We ran r2SCAN on hexagonal Cu2 In3 La3 Rh1 in P-62m and found that its magnitude of the In quadrupole coupling constant is 90.4 MHz and its max. NQR freq. (In) is 14.5 MHz. When Mg6CrN5 in P63/mcm is calculated with r2SCAN, the magnitude of the Cr quadrupole coupling constant is 30.7 MHz and the max. NQR freq. (Cr) is 16.8 MHz. When tetragonal Co1 In2 La1 Te1 in P4/mmm is calculated with r2SCAN+rVV10, the magnitude of the Co quadrupole coupling constant is 137 MHz, the max. NQR freq. (Co) is 29.4 MHz, the V_zz at the In nucleus is -44.1 ×10²¹ V/m², the electric field gradient asymmetry η at the indium nucleus is 0.00, the magnitude of the In quadrupole coupling constant is 824 MHz and the max. NQR freq. (In) is 137 MHz. We ran r2SCAN on tetragonal Mn1 Nb2 Rh9 in P4/mmm and found that its magnitude of the Mn quadrupole coupling constant is 2.35 MHz and its max. NQR freq. (Mn) is 0.706 MHz. We ran r2SCAN+rVV10 on monoclinic C8HKN4O2 in P2_1/c and found that its magnitude of the H quadrupole coupling constant is 0.228 MHz and its max. NQR freq. (H) is 0.178 MHz. We ran r2SCAN on hexagonal As1 Na1 O4 Zn1 in P6_3 and found that its magnitude of the As quadrupole coupling constant is 9.45 MHz and its max. NQR freq. (As) is 5.17 MHz. We ran r2SCAN+rVV10 on monoclinic Hg2 Mg1 Rb2 Se4 in C2/m and found that its magnitude of the Mg quadrupole coupling constant is 14.5 MHz and its max. NQR freq. (Mg) is 4.34 MHz. We ran r2SCAN+rVV10 on Rb8Sb2S in Immm and found that its magnitude of the S quadrupole coupling constant is 5.73 MHz and its max. NQR freq. (S) is 2.87 MHz. When tetragonal Al1 O6 Ta1 Ti1 in P4_2nm is calculated with r2SCAN, the magnitude of the Ti quadrupole coupling constant is 11.0 MHz, the max. NQR freq. (Ti) is 2.13 MHz, the V_zz at the Ta nucleus is -16.4 ×10²¹ V/m², the electric field gradient asymmetry η at the tantalum nucleus is 0.66, the magnitude of the Ta quadrupole coupling constant is 1255 MHz and the max. NQR freq. (Ta) is 256 MHz. When BaMg6In2 in P4/mmm is calculated with r2SCAN, the magnitude of the In quadrupole coupling constant is 136 MHz and the max. NQR freq. (In) is 22.7 MHz. We ran r2SCAN on monoclinic Ga2 Ge2 O7 in C2/m and found that its magnitude of the Ge quadrupole coupling constant is 17.4 MHz and its max. NQR freq. (Ge) is 2.85 MHz. We ran r2SCAN+rVV10 on hexagonal Bi1 La1 Pd1 in P6_3/mmc and found that its magnitude of the Pd quadrupole coupling constant is 165 MHz, its max. NQR freq. (Pd) is 49.5 MHz, its V_zz at the Bi nucleus is -21.3 ×10²¹ V/m², its electric field gradient asymmetry η at the bismuth nucleus is 0.00, its magnitude of the Bi quadrupole coupling constant is 218 MHz and its max. NQR freq. (Bi) is 36.3 MHz. When Ca2MnWO6 in P21/c is calculated with r2SCAN+U, the magnitude of the Mn quadrupole coupling constant is 8.04 MHz, the max. NQR freq. (Mn) is 2.28 MHz, the V_zz at the W nucleus is -3.33 ×10²¹ V/m² and the electric field gradient asymmetry η at the tungsten nucleus is 0.71. When orthorhombic Ba1 Mg1 Si1 in Pnma is calculated with r2SCAN, the magnitude of the Mg quadrupole coupling constant is 3.52 MHz, the max. NQR freq. (Mg) is 1.02 MHz, the V_zz at the Si nucleus is 2.05 ×10²¹ V/m² and the electric field gradient asymmetry η at the silicon nucleus is 0.80. We ran r2SCAN on C54 TiGe2 and found that its magnitude of the Ge quadrupole coupling constant is 49.8 MHz and its max. NQR freq. (Ge) is 8.17 MHz. We ran r2SCAN on tetragonal Cr1 Ni2 Zn1 in P4/mmm and found that its magnitude of the Ni quadrupole coupling constant is 3.65 MHz, its max. NQR freq. (Ni) is 1.83 MHz, its V_zz at the Zn nucleus is -1.08 ×10²¹ V/m², its electric field gradient asymmetry η at the zinc nucleus is 0.00, its magnitude of the Zn quadrupole coupling constant is 3.19 MHz and its max. NQR freq. (Zn) is 0.957 MHz. We ran r2SCAN+rVV10 on trigonal Br6 Ca1 Cs1 Tm1 in P312 and found that its magnitude of the Ca quadrupole coupling constant is 0.145 MHz, its max. NQR freq. (Ca) is 0.031 MHz, its V_zz at the Br nucleus is -7.34 ×10²¹ V/m², its electric field gradient asymmetry η at the bromine nucleus is 0.99, its magnitude of the Br quadrupole coupling constant is 54.8 MHz and its max. NQR freq. (Br) is 31.6 MHz. We ran r2SCAN+U on TlPbPuBr6 in P-31c and found that its magnitude of the Br quadrupole coupling constant is 90.3 MHz and its max. NQR freq. (Br) is 45.5 MHz. We ran r2SCAN+U on Li2Ni(CO3)2 in P21/c and found that its magnitude of the Ni quadrupole coupling constant is 3.69 MHz, its max. NQR freq. (Ni) is 2.05 MHz, its V_zz at the C nucleus is 3.06 ×10²¹ V/m² and its electric field gradient asymmetry η at the carbon nucleus is 0.08. When monoclinic Al2 Br8 Zn1 in C2/m is calculated with r2SCAN+rVV10, the magnitude of the Al quadrupole coupling constant is 4.98 MHz and the max. NQR freq. (Al) is 1.37 MHz. We ran r2SCAN+rVV10 on triclinic C10H8ClNO in P-1 and found that its magnitude of the N quadrupole coupling constant is 4.06 MHz, its max. NQR freq. (N) is 3.06 MHz, its V_zz at the Cl nucleus is 33.3 ×10²¹ V/m², its electric field gradient asymmetry η at the chlorine nucleus is 0.18, its magnitude of the Cl quadrupole coupling constant is 65.8 MHz and its max. NQR freq. (Cl) is 33.1 MHz. We ran r2SCAN on orthorhombic Cr1 Mg14 Zn1 in Amm2 and found that its magnitude of the Zn quadrupole coupling constant is 3.85 MHz and its max. NQR freq. (Zn) is 1.15 MHz. When trigonal Br6 Cs1 Li1 Pt1 in P312 is calculated with r2SCAN+rVV10, the magnitude of the Li quadrupole coupling constant is 0.022 MHz, the max. NQR freq. (Li) is 0.011 MHz, the V_zz at the Br nucleus is 56.8 ×10²¹ V/m², the electric field gradient asymmetry η at the bromine nucleus is 0.15, the magnitude of the Br quadrupole coupling constant is 424 MHz and the max. NQR freq. (Br) is 213 MHz. We ran r2SCAN+U on orthorhombic Ca1 F6 Rb1 Ti1 in Imma and found that its magnitude of the Ca quadrupole coupling constant is 4.80 MHz, its max. NQR freq. (Ca) is 0.966 MHz, its V_zz at the Ti nucleus is -6.31 ×10²¹ V/m², its electric field gradient asymmetry η at the titanium nucleus is 0.76, its magnitude of the Ti quadrupole coupling constant is 37.7 MHz and its max. NQR freq. (Ti) is 7.59 MHz.